First-principles data

[r²SCAN on r²SCAN+rVV10 geometries] Ru(0001), with a quarter layer of O in hcp hollows (2×2), surface Ru atom (bonded to 9 Ru, and to Br of the adsorbate; 1.2 Å below the adsorbate-free surface's top heavy atom) beside reacted Br2 (split into 2 × Br (on Ru)), coverage 0.99 per nm² (remark: other products may be lower): Bader charge on Ru in the ground state = 0.08 e, Bader charge of Ru with the core hole (hole charge included) = -0.22 e
[r²SCAN on r²SCAN+rVV10 geometries] pristine RuAl (110) facet, surface Ru atom (bonded to H, 6 Al and 4 Ru, and to Si of the adsorbate; 0.1 Å above the adsorbate-free surface's top heavy atom; one of 2 alike) beside reacted SiH2Cl2 (split into ClSi (on Ru), 2 × H (on Ru) and Cl (on Al and Ru)), θ = 1.00 nm⁻² (remark: other products may be lower): Bader charge on Ru in the ground state = -1.84 e, Bader charge of Ru with the core hole (hole charge included) = -1.70 e
[r²SCAN+rVV10] free-standing monolayer 1T-PtSe2 with one Pt vacancy and one adsorbed Ru atom, at its adsorption site for approach from above: QTAIM charge of Ru = 0.31 e, local magnetic moment on the Ru atom from Hirshfeld partitioning = 0.00 Bohr magnetons, M_tot = 0 Bohr magnetons, shortest Ru-Se distance = 2.27 Å, shortest Ru-Pt distance = 2.64 Å
[r²SCAN on r²SCAN+rVV10 geometries] α-cristobalite SiO2(101) with 4.9 single silanols per nm², Ru atom (in H3N2Ru; bonded to 2 N, and to 2 O of the surface) of the adsorbed product of the step O-Ru(C5H5)* + N2H4 → O-Ru(NHNH2)* + CpH (earlier: RuCp2 binds at O-H and loses Cp as CpH), coverage 0.61 per nm² (remark: the product may have lower forms): Bader charge on Ru in the ground state = 0.92 e, Bader charge of Ru with the core hole (hole charge included) = 0.97 e, m_spin at the Ru site (ground state) = 1.76 Bohr magnetons, Ru local magnetic moment (spin part, with core hole) = 1.44 Bohr magnetons, core-hole-induced increase in the adsorbate's Bader electron count (overestimates CT) = 0.53
[r2SCAN] ZrN (Fm-3m), Ru migration by the vacancy mechanism, on Zr's site, paired with a vacancy of Zr: Bader charge on Ru in the most stable configuration = 0.82 e, Ru magnetic moment in the lowest-energy configuration = 0.0 Bohr magnetons, defect-induced volume change upon relaxation, lowest-energy state = -7.2 Å^3, minimum Ru-N distance in the ground state = 2.20 Å
[r2SCAN] TiAlN2 (I41/amd), Ru migration by the vacancy mechanism, an ordered alloy, on N's site, paired with a vacancy of N: Bader charge on Ru in the most stable configuration = -2.39 e, Ru magnetic moment in the lowest-energy configuration = 0.0 Bohr magnetons, defect-induced volume change upon relaxation, lowest-energy state = 17.0 Å^3, minimum Ru-Al distance in the ground state = 2.16 Å, minimum Ru-Ti distance in the ground state = 2.20 Å, minimum Ru-N distance in the ground state = 2.32 Å
[r2SCAN] Ru interstitial in a-SiBCN with 8% H, q = +4, ensemble mean over amorphous models, lowest-energy site in each (remark: the glass is a bond-switching model; the guest binds to a flaw of the glass in some cells; charge or spin leaves the guest in some cells): QTAIM charge of Ru = 0.65 e, M_tot = 0.7 Bohr magnetons
[r2SCAN] NbC (Fm-3m), Ru migration by the vacancy mechanism, on Nb's site, paired with a vacancy of Nb: Bader atomic charge of ruthenium in the transition-state configuration = 0.54 e, transition-state ruthenium magnetic moment = 0.0 Bohr magnetons, transition-state relaxation volume = 3.2 Å^3, closest Ru-C contact in the saddle-point configuration = 1.99 Å
[r2SCAN] an extra Ru atom in amorphous La2Si2O7, charge +2, mean over cells (remark: a learned potential made the glass): Bader charge of Ru at the migration saddle point = 1.05 e, transition-state total magnetic moment for migration = 2 Bohr magnetons, nearest-neighbor distance of Ru at the transition state of migration = 1.99 Å, E_strain(TS) of the amorphous host, migration = 4.16 eV
[r2SCAN] interstitial Ru atom in porous organosilicate glass (SiCOH) with two methyls per three Si atoms, q = -1, ensemble mean over amorphous models, lowest-energy site in each (remark: the glass is a bond-switching model): QTAIM charge of Ru = -0.03 e, M_tot = 1 Bohr magnetons